First-principles data

With r2SCAN, we obtain for tantalum atom replacing aluminum at the Σ3 [1-10](112) symmetric tilt grain boundary in IrAl of CsCl type (A = 0.88 nm² per solute) (remark: not checked against measurements) an E_seg at the most stable segregation site, relative to a substitutional site in bulk IrAl (negative if bound) of -0.94 eV.